Calculated properties

YScIr2Ga4 (Amm2) / r2SCAN / unscreened plasma energy of free electrons: 4.69 eV / least unscreened plasma energy over polarisations: 4.27 eV / lowest plasmon: 16.18 eV / plasmonic quality −ε1/ε2 at 633 nm: 0.20 / sunlight absorbed by an opaque piece: 42 % / daylight through a 10 nm film: 31 %